First-principles data

[GGA-PBEsol] Ga₂TeSe₄ (space group I4/m): ε(0) = 19